DFT results

Q: What does r2SCAN+rVV10 give for the (010) surface plane of CdAg2SiTeSe3 in Cm?
A: The surface energy per unit area is 0.52 J m-2.